Computed values

Q: What does r²SCAN give for trigonal intermetallic Ca3YAl8 [P3m1]?
A: The DOS within ~0.4 eV of E_F is 0.489 states/eV per atom.

Task: estimate the GGA-PBEsol result for trigonal zirconium gallium nitride Zr10Ga6N [P-31m].
Answer: elastic modulus C33 146.9 GPa, elastic modulus C44 69.38 GPa, Poisson's ratio ν_H in the Hill approximation 0.286, speed of sound (longitudinal, polycrystalline) 5.341 km s⁻¹, S-wave velocity of the polycrystalline material 2.922 km s⁻¹ and elastic Debye temperature θ_D 367.6 K

Q: What does r²SCAN give for Zr(U) in tetragonal intermetallic U2Co2In [P4/mbm] (substituted fraction x = 1/12)?
A: The DOS within ~0.4 eV of E_F is 1.586 states/eV per atom.

Task: estimate the rVV10 result for a two-dimensional crystal of monoclinic InClBr2 [C2] (3 layers thick).
Answer: electron affinity (EA) 4.98 eV

Task: estimate the GGA-PBEsol result for rhombohedral intermetallic Pd2AuBi4(10-11) [R-3m] (slab thickness = 7.8 Å).
Answer: specific surface energy 0.56 J/m2

Task: estimate the r²SCAN result for the (001) surface of BeP2 [P41212] (12.7 Å film).
Answer: electron affinity (EA) 4.02 eV

Task: estimate the vdW-DF-C09 result for monoclinic La3ScI4Br4 [Cm].
Answer: heat of formation -1.93 eV atom⁻¹

Task: estimate the HSE result for monoclinic potassium sodium zinc selenide KNaZnSe2(001) [C2/c] (slab thickness = 10.8 Å).
Answer: calculated E_g 2.84 eV

Q: What does r²SCAN+D3(BJ) give for v(Te) (q = 0) (site 5 of 9) in trigonal InSb5Te9 [P3m1] (45 atoms/cell)?
A: The mean radial displacement of the defect's first coordination shell (positive outward) is -0.108 Å and the maximum change in position of a host atom is 0.182 Å.

Q: What does HSE give for hexagonal indium vanadium selenide InVSe2(11-20) [P-6m2] (slab thickness = 6.6 Å)?
A: The calculated E_g is 0.00 eV.

Q: What does GGA-PBEsol give for v(Ta) (q = 0) in hexagonal Ta2CSi [P6_3/mmc] (32-atom supercell, referenced to the pure elements)?
A: The defect formation energy is 3.66 eV.

Task: estimate the GGA-PBEsol result for a (101) film of Ti2Pd (about 12 Å thick).
Answer: work function 3.36 eV

Task: estimate the HSE result for v(Ga) (q = 0) (site 2 of 7) in rhombohedral ordered In0.125Ga0.875As0.125Sb0.875 [R3m] (48 atoms/cell).
Answer: calculated ε(lowest unoccupied) − ε(highest occupied) 0.000 eV

Task: estimate the HISS result for a (11-20) thin film of titanium vanadium carbide TiV2C2 (≈7-Å-thick layer, indices in the ordered crystal's lattice basis).
Answer: DOS within ~0.2 eV of E_F 0.298 states/eV per atom

Q: What does GGA-PBEsol give for tetragonal manganese silicide MnSi2 [I4/mmm]?
A: The net spin moment is 0.30 μ_B/atom.

Q: What does GGA-PBEsol give for a neutral Sr-on-Pt antisite in SrPt2Cd4 [P42/mnm] (28-atom cell)?
A: The DOS within ~0.4 eV of E_F is 0.380 states/eV per atom.